According to DFT (PBEsol), RbHg2ScTe4 (I222) has a volume of 36.9 Å3/atom.
At the OFR2 level, VPd2Au (R-3m) shows a computed band gap of 0.00 eV.
According to rev-vdW-DF2, hafnium tungstate (HfW2O8) (P-3m1) (+2% biaxial (0001) strain at constant perpendicular cell length) has an E(ε) − E(0) of 6.573 meV atom⁻¹ and an average in-plane stress (tensile positive) of 3.506 GPa.
At the DFT (PBEsol) level, CoNi7 (Fm-3m) shows a magnetic moment of 0.74 Bohr magnetons per atom.
According to WC, TiTcNiAl (F-43m) has a volume of 13.3 Å3/atom.
At the DFT-LDA level, TaCo (P4/mmm) (at the lattice parameters of TaPd) shows a magnetic moment of 0.00 Bohr magnetons per atom.
At the r2SCAN meta-GGA level, Cs2RbTaOF5 (I4mm) (remark: doubtful: a missing or small moment may come from starting with too little spin, or none) shows a ΔEf of -3.01 eV atom⁻¹.
According to DFT (PBEsol), Fe2PtNi3 (P4/mmm) (-1.6% biaxial strain in the (001) plane) has a cell parameter a of 2.523 Å, a c-axis length of 10.77 Å, a mass per unit volume of 11.69 g/cm³, a mean nearest-neighbour distance of 2.487 Å, a shortest Pt–X distance (X in the first shell) of 2.523 Å and a first-shell Pt bond distance (max.) of 2.636 Å.
At the DFT (PBEsol) level, rhombohedral LAO (R-3c) shows a ΔEf of -3.45 eV atom⁻¹. In the lab, LaAlO3 (R-3c) shows a formation enthalpy of -3588 kJ/mol for La2Al2O6 (298 K).
According to DFT-LDA, Zr3Bi2Sb (Cmcm) (remark: doubtful: it includes the strain energy of another functional's geometry) has a ΔEf of -0.58 eV atom⁻¹.
According to DFT (PBEsol), NbZrCoSi2 (C2/m) has a N(E) within ~0.2 eV of EF of 0.517 states/eV per atom.
According to vdW-DF3-opt1, TiSnPt2S8 (P2/m) has a ΔEf of -0.74 eV atom⁻¹.
At the DFT (PBEsol) level, Fe5PtPdNi (Immm) shows a computed band gap of 0.00 eV.
At the DFT (PBEsol) level, NGO (NdGaO3) (Pnma) (+2% (001) biaxial strain) (remark: doubtful) shows a computed band gap of 0.33 eV. Experimentally, unstrained NdGaO3 (Pnma) has a band gap of 3.8 eV (single crystal).
At the DFT (PBEsol) level, NbW3Mo (Fmm2) (under uniaxial strain of +1% in the [010] direction) (remark: doubtful) shows an E(ε) − E(0) of 1.520 meV atom⁻¹.
According to DFT (PBEsol), Ba2ZnF6 (I4/mmm) (-3% (110) biaxial strain) has a computed minimum direct energy gap of 5.681 eV.
At the HSE06 hybrid DFT level, tetragonal yttrium dicarbide shows a computed band gap of 0.00 eV. Experiment gives it a band gap of 0 eV (CaC2 type (C11a), body-centred tetragonal, a metal, no gap).
At the revTPSS level, ZrCo2P2 (P-3m1) shows a N(E) within ~0.2 eV of EF of 0.820 states/eV per atom.
At the MN12-SX level, LiNbTe2 (P6_3/mmc) shows a computed band gap of 1.02 eV.
At the r2SCAN meta-GGA level, MgCd4Zn3S8 (P3m1) (under uniaxial strain of +1.6% in the [0001] direction) shows a hole conductivity effective mass (directional harmonic mean) of 0.560 m_e, an E(ε) − E(0) of 1.588 meV atom⁻¹ and a uniaxial stress (+ tensile, − compressive) of 1.473 GPa.
At the HSE06 hybrid DFT level, BaSrPb2Se4 (P2/m) shows a computed minimum direct energy gap of 2.136 eV and a hole conductivity effective mass (directional harmonic mean) of 0.359 m_e.
According to DFT (PBEsol), Gd2Au2In (P4/mbm) has a bulk modulus of 86 GPa.
At the HSE06+D3 level, stannous oxide (SnO) (Cmce) (at 2 gigapascals) shows a cell parameter a of 4.497 Å, a lattice constant b of 5.086 Å, a c-axis length of 11.68 Å, a mass per unit volume of 6.699 g/cm³, a mean nearest-neighbour distance of 2.130 Å and a shortest Sn–X distance (X in the first shell) of 2.130 Å. In experiments on SnO (P4/nmm) at ambient pressure, the density is 6.45 g/cm³ (given as specific gravity).
According to HSEsol, Li2MgY3S6 (C2/m) (applied [001]–[010] shear of +2.25%) has a computed band gap of 0.00 eV.
At the DFT (PBEsol) level, AuRhS2 (P6_3/mmc) shows a ΔEf of -0.40 eV atom⁻¹.
At the GAM level, Pb2HgSeTe2 (I4/mmm) shows a volume of 37.0 Å3/atom.
At the HSE06 hybrid DFT level, Cd3HgSeS3 (Imm2) shows a computed band gap of 1.37 eV.
According to HSE06 hybrid DFT, YPt2Al (P6_3/mmc) has a N(E) within ~0.2 eV of EF of 0.411 states/eV per atom, an isotropic shear modulus μ (Hill approximation) of 45.31 GPa, a Hill Young's modulus EH of 122.3 GPa, a c11 of 200.5 GPa, a c12 of 134.9 GPa and a c13 of 92.54 GPa.
At the HSE06 hybrid DFT level, SrCaPt2Al6 (Amm2) shows a volume of 20.3 Å3/atom.
At the r2SCAN meta-GGA level, LiAgAlGaS4 (I-4) shows an isotropic shear modulus μ (Hill approximation) of 23.12 GPa, a Hill Young's modulus EH of 61.17 GPa, a c11 of 78.64 GPa, a c12 of 42.93 GPa and a c13 of 50.08 GPa.
At the DFT-LDA level, Mn7Co (R-3m) shows a N(E) within ~0.2 eV of EF of 1.362 states/eV per atom, a degree of spin polarisation around EF of -49.37 % and a max. atomic spin moment ms of 3.685 μ_B.
According to PET-OMat-S (machine-learned potential), NaLiWO4 (I-4) has a c44 of 14.29 GPa, a Poisson's ratio νH in the Hill approximation of 0.347, a longitudinal sound velocity vl (polycrystalline) of 3.238 km s⁻¹, a transverse wave speed cT in a polycrystalline solid of 1.568 km s⁻¹ and a Debye temperature derived from elastic moduli of 204.0 K.